DFT results

a-InGaZnO$_4$ obtained at a quenching rate of 3 K ps⁻¹, In atom (with a share of the trapped electrons; neighbours O at 2.19, 2.31, 2.32 and 2.33 Å; nearest metal In at 2.95 Å; 4.58 Å from the defect) at interstitial H (charge -1; as a hydroxyl; nearest metals In at 2.5 Å, Zn at 2.6 Å, In at 2.6 Å, Ga at 2.8 Å and Zn at 2.8 Å) by DFT-r2SCAN (remark: not checked against measurements; a learned potential made the glass; it may ionize in a larger cell; metals trap two of the electrons, and in HSE06 such forms are almost never as stable as charge +1; without the cell's charged background, about 0.2 eV higher per unit of positive charge; with the core hole its sign may differ) -> In 1s BE shift (initial state only) vs. mean In BE of the defect-free film 0.48 eV, change in the atom's initial-state In 1s binding energy on introducing the defect -0.11 eV